First-principles data

formula	space group	method	remark	heat of formation [eV/atom]
Ti6PtIn	Pm-3	PBEsol	-	-0.41
AuNi2In	I-4m2	PBEsol	-	-0.07
W2HfMoS8	P3m1	r2SCAN	doubtful: it includes the strain energy of another functional's geometry	-1.05
RbGaH4	F-43m	RPA@r2SCAN	-	-0.21
Sc6Os3RuAu2	I4mm	PBEsol	-	-0.60
YSc2Cu3O6	C2/m	AM05	-	-2.37
Cd3Ir2Ag	P4/mmm	RPA@r2SCAN	-	0.12
ordered Ba0.5Ca0.5Se3	Amm2	PET-OMat-S+D3(BJ) (machine-learned potential)	-	-0.88